Cs4AuI2Cl (space group P2/m) by r2SCAN meta-GGA => maximum phonon frequency at Γ (simulation cell) 95.40 cm⁻¹
tetragonal Ag2GaSnSr (space group #107) by r2SCAN meta-GGA => V/N 23.7 Å^3/atom
rhombohedral B2O6SiZn (space group #148) by HSE06 hybrid DFT (remark: without LO-TO splitting) => ω_max(Γ) 1283 cm⁻¹
orthorhombic IST (space group #71) by r²SCAN+D3(BJ)+SOC (remark: doubtful: it includes the strain energy of another functional's geometry) => heat of formation -0.31 eV per atom
tetragonal Cd2MgS2Se (space group #119), (001)-plane biaxial strain: +1.6% by PET-MAD-S 1.6 (machine-learned potential) => Tr(κ_L)/3 at 300 K 7.561 W/(m·K), phonon thermal conductivity perpendicular to the c-axis at 300 K 8.472 W/(m·K), direction-averaged lattice contribution to the thermal conductivity at 300 K with every element isotopically pure 7.766 W/(m·K)
hexagonal Cu2Ti (space group #191) by EAM (force field) => bulk elastic modulus 103 GPa
tetragonal In2N4SnZn (space group #121) by GGA-PBEsol (remark: without LO-TO splitting) => ω_max(Γ) 610 cm⁻¹
rhombohedral AuLaO2 (space group #166), (0001)-plane biaxial strain: +0.5% by r2SCAN meta-GGA => E_strained − E_unstrained 0.481 meV atom⁻¹, average of the two in-plane principal stresses (tension taken as positive) 0.789 GPa
trigonal AlAsIn2P2 (space group #164), same cell size and shape as In2AlP2Sb by r2SCAN meta-GGA => theoretical E_gap 0.00 eV
RuNiCu (space group P3m1) by HSE06 hybrid DFT => density of states N(E) averaged over approximately E_F ± 0.2 eV 0.701 states/eV per atom, mean Fermi velocity ⟨v_F⟩ 5.026 10⁵ m/s
trigonal Ba2S3Sr (space group #164) by DFT-LDA => bulk elastic modulus 53 GPa
orthorhombic HfIr2Sc (space group #65) by optB88-vdW => heat of formation -1.06 eV per atom
tetragonal MgSe2Zn (space group #115), (001)-plane biaxial strain: +1.5% by r2SCAN meta-GGA => theoretical E_gap 2.32 eV
monoclinic CaNa2SSiTe3 (space group #8) by r2SCAN meta-GGA => V/N 28.7 Å^3/atom
Ca2SnPb3Te6 (space group C2) by r2SCAN meta-GGA => V/N 33.9 Å^3/atom
rhombohedral Ga4InP5 (space group #160) by r2SCAN meta-GGA => conduction-band effective mass 0.21 m_0
cubic GaLu3N (space group #221), same cell size and shape as Sc3GaN by SCAN => density of states N(E) averaged over approximately E_F ± 0.2 eV 0.286 states/eV per atom
Cs2MnF5 (space group P4/mmm) by HSE06 hybrid DFT => heat of formation -2.90 eV per atom
alpha-strontium metasilicate (space group #15), ε_biax = +3.6% in the (001) plane, all other strains zero by r2SCAN meta-GGA => mean NN distance 1.806 Å, shortest bond length from Si to its first coordination sphere 1.597 Å, d_max from Si to its first coordination shell 1.685 Å
half-Heusler BiErPt, (001)-plane biaxial strain: +2% by GGA-PBEsol => magnetization M 0.91 μB/atom
monoclinic AlCa3Ga2O14Si2Ta (space group #5) by r²SCAN+rVV10 (remark: doubtful: it includes the strain energy of another functional's geometry) => alloy formation enthalpy from the P321 parent compounds Ca3Ga3Si2TaO14 and Ca3Al3Si2TaO14 0.358 meV atom⁻¹
rhombohedral ClFILa (space group #160), ε_biax = +1.5% in the (0001) plane, all other strains zero by r²SCAN+D3(BJ) => E_strained − E_unstrained 4.934 meV atom⁻¹, average of the two in-plane principal stresses (tension taken as positive) 1.837 GPa
cubic Cd5Y (space group #216) by MACE-MPA-0 (machine-learned potential) => V/N 23.7 Å^3/atom
tetragonal Ga2Ni3W (space group #123) by GGA-PBEsol => in-plane ρ_0 × λ (⊥ c) 6.979 10⁻¹⁶ Ω m², out-of-plane (c-axis) ρλ product 13.25 10⁻¹⁶ Ω m², VRH Poisson's ratio 0.340, longitudinal wave speed c_L in a polycrystal 5.216 km/s, transverse sound velocity v_t of the polycrystalline aggregate 2.567 km/s, Debye temperature derived from elastic moduli 373.0 K